DFT results

| crystal | symmetry | case | method | remark | result |
|---|---|---|---|---|---|
| (110)-oriented Ir<sub>5</sub>InGa<sub>4</sub> surface | P4/mmm | 8.5 Å film | PBEsol | - | surface energy 1.63 J/m2 |
| (11-20)-oriented CaAl2Si2-type BaMg<sub>2</sub>As<sub>2</sub> surface | P-3m1 | 6.7 Å film | HSE12s+SOC | - | calculated smallest direct gap 1.500 eV |
| ZrTiSe<sub>4</sub> | P2/m | aluminum atom occupying a titanium lattice site (Al<sub>Ti</sub>), 1 in 4 | vdW-DF-C09 | - | density of states within about 0.4 eV of the Fermi level 0.227 states/eV per atom |
| Pt<sub>2</sub>AuAg<sub>8</sub> | C2/m | - | EAM (force field) | without LO-TO splitting | highest zone-center phonon 178 cm-1 |
| MoAl | P4/nmm | (100) surface, 6.4 Å film | r2SCAN | - | density of states within about 0.2 eV of the Fermi level 0.827 states/eV per atom |
| Sn<sub>5</sub>Ge<sub>3</sub>Si<sub>4</sub> | P1 | neutral silicon monovacancy (V<sub>Si</sub>) (next to 2 Si and 2 Sn), 24-atom cell | r2SCAN | - | calculated gap between filled and empty levels 0.000 eV |
| MgRhCuSn | F-43m | - | HSE06 | - | density of states within about 0.2 eV of the Fermi level 0.317 states/eV per atom; mean Fermi velocity 10.24 10⁵ m/s |
| Ga<sub>2</sub>AsSb | P2<sub>1</sub> | - | r2SCAN | - | volume 21.0 Å³/atom |
| MnFe<sub>2</sub>PdNi<sub>2</sub> | - | (110) film, about 7 Å thick | r2SCAN | - | density of states within about 0.2 eV of the Fermi level 0.597 states/eV per atom; spin polarisation near the Fermi level -53.65 %; largest spin moment on one atom 4.292 μB |
| Ni<sub>2</sub>CuAl<sub>2</sub> | P3m1 | - | PBEsol | - | calculated band gap 0.00 eV |
| (100)-oriented RhCo<sub>2</sub>Pt surface | I-4m2 | 5.5 Å film | r2SCAN+rVV10 | doubtful | spin polarisation near the Fermi level -48.07 % |
| Cu<sub>2</sub>InFeSe<sub>4</sub> | I-42m | cadmium atom occupying a copper lattice site (Cd<sub>Cu</sub>), 1 in 8 | sX-LDA | - | net spin moment of the cell 19.25 μB; largest spin moment on one atom 4.321 μB |
| (10-11)-oriented BaMg<sub>2</sub>Ag<sub>2</sub>Ga<sub>2</sub> surface | R-3m | 11.6 Å film | BLYP | doubtful | density of states within about 0.2 eV of the Fermi level 0.434 states/eV per atom |
| TaRh7 | Fm-3m | Fe substituting for Rh (next to 12 Rh), 1 in 28 | r2SCAN | - | lattice constant a 7.666 Å; mean distance from the doped site to its 12 nearest neighbours 2.708 Å; change in volume per atom -0.116 % |
| TaPt2S2Se4 | P3m1 | neutral S-on-Se antisite (site 2 of 4), 36-atom cell, from the pure elements | rVV10 | - | formation energy -0.53 eV |
| CaLaIrZn | C2 | - | optB88-vdW | - | density of states within about 0.4 eV of the Fermi level 0.661 states/eV per atom |
| HgIn<sub>2</sub>PbCl<sub>4</sub> | C2/m | - | r2SCAN+SOC | doubtful: it includes the strain energy of another functional's geometry | formation energy -0.93 eV/atom |
| MnIrCoGe | F-43m | - | LDA | - | density of states within about 0.4 eV of the Fermi level 0.515 states/eV per atom; spin polarisation near the Fermi level 10.25 %; largest spin moment on one atom 3.157 μB |
| EuPt<sub>4</sub>In | F-43m | barium atom occupying a europium lattice site (Ba<sub>Eu</sub>), 1 in 4 | PBEsol | - | lattice constant a 7.617 Å; mean distance from the doped site to its 16 nearest neighbours 3.245 Å; change in volume per atom 1.506 % |
| AuSn4Sb3 | Pmn21 | (010) surface, 8.0 Å film | rMS-RPBEl | - | calculated smallest direct gap 0.432 eV |
| β-gallium selenide | - | iridium atom occupying a gallium lattice site (Ir<sub>Ga</sub>), 1 in 16 | LDA | doubtful: it includes the strain energy of another functional's geometry | substitution energy 2.54 eV |
| Mn<sub>2</sub>FePtNi<sub>4</sub> | Cmmm | - | WC | doubtful: it includes the strain energy of another functional's geometry | energy of mixing from Mn3PtNi4 and Fe3PtNi4 in the Cmmm structure 15.83 meV/atom |
| HfZrSnS<sub>6</sub> | - | sheet | BLYP | - | electron affinity 5.62 eV |
| FrRb<sub>2</sub>Br<sub>3</sub> | P-3m1 | neutral francium monovacancy (V<sub>Fr</sub>), 24-atom cell, from the pure elements | LDA | - | formation energy 4.90 eV |